{"compound": "Ti6AlSn", "space_group": "P-6m2", "system": "1 + 1 superlattice", "method": "PET-MAD-S 1.6 (machine-learned potential)", "GH [GPa]": 40.36, "Hill-averaged Young's modulus [GPa]": 107.7, "highest phonon frequency at q = 0 for the cell used in the calculation [cm-1]": 278.4, "polycrystalline Poisson's ratio ν (Hill average)": 0.335, "polycrystalline longitudinal sound velocity [km s⁻¹]": 5.606, "transverse sound velocity vt of the polycrystalline aggregate [km s⁻¹]": 2.794}
{"compound": "intermetallic ZrCd6", "space_group": "Fm-3m, cubic", "method": "PET-MAD-S 1.6 (machine-learned potential)", "GH [GPa]": 15.54, "Hill-averaged Young's modulus [GPa]": 42.29, "C11 [GPa]": 66.62, "C12 [GPa]": 42.88, "C44 [GPa]": 18.60, "highest phonon frequency at q = 0 for the cell used in the calculation [cm-1]": 172.2}
{"compound": "Fe2CoGa4", "space_group": "I4/mmm", "method": "PET-OMat-S (machine-learned potential)", "GH [GPa]": 84.27, "Hill-averaged Young's modulus [GPa]": 211.9, "C11 [GPa]": 229.1, "C12 [GPa]": 101.5, "C13 [GPa]": 104.3, "C33 [GPa]": 230.9}
{"compound": "Co4PdPtNi6", "space_group": "P3m1", "system": "1 + 1 superlattice", "method": "EAM (force field)", "GH [GPa]": 63.99, "Hill-averaged Young's modulus [GPa]": 171.1, "C11 [GPa]": 280.3, "C12 [GPa]": 132.0, "C13 [GPa]": 111.8, "C33 [GPa]": 297.6}
{"compound": "ordered Al0.5Ga0.5N", "space_group": "P3m1, trigonal", "system": "periodic 1/1 multilayer", "method": "DFT (r2SCAN)", "GH [GPa]": 122.1, "Hill-averaged Young's modulus [GPa]": 305.8, "polycrystalline Poisson's ratio ν (Hill average)": 0.252, "Vickers hardness predicted by an empirical model [GPa]": 18.44, "polycrystalline longitudinal sound velocity [km s⁻¹]": 8.809, "transverse sound velocity vt of the polycrystalline aggregate [km s⁻¹]": 5.074}
{"compound": "Cr4AsP", "space_group": "P4/mmm", "system": "1 + 1 superlattice", "method": "PET-OMat-S (machine-learned potential)", "remark": "not the ground state", "GH [GPa]": 63.09, "Hill-averaged Young's modulus [GPa]": 166.1, "polycrystalline Poisson's ratio ν (Hill average)": 0.316, "polycrystalline longitudinal sound velocity [km s⁻¹]": 6.291, "transverse sound velocity vt of the polycrystalline aggregate [km s⁻¹]": 3.262, "Debye characteristic temperature from elastic data [K]": 444.2}
{"compound": "VPdIr4", "space_group": "C2/m", "method": "MACE-MPA-0 (machine-learned potential)", "GH [GPa]": 154.6, "Hill-averaged Young's modulus [GPa]": 397.7, "highest phonon frequency at q = 0 for the cell used in the calculation [cm-1]": 196.6, "polycrystalline Poisson's ratio ν (Hill average)": 0.287, "polycrystalline longitudinal sound velocity [km s⁻¹]": 5.362, "transverse sound velocity vt of the polycrystalline aggregate [km s⁻¹]": 2.932}
{"compound": "Hf4AgHgN2 (hafnium silver mercury nitride)", "space_group": "P-6m2, hexagonal", "system": "periodic 1/1 multilayer", "method": "PET-OMAD-S (machine-learned potential)", "GH [GPa]": 64.69, "Hill-averaged Young's modulus [GPa]": 169.6, "highest phonon frequency at q = 0 for the cell used in the calculation [cm-1]": 527.9, "polycrystalline Poisson's ratio ν (Hill average)": 0.311, "polycrystalline longitudinal sound velocity [km s⁻¹]": 4.140, "transverse sound velocity vt of the polycrystalline aggregate [km s⁻¹]": 2.168}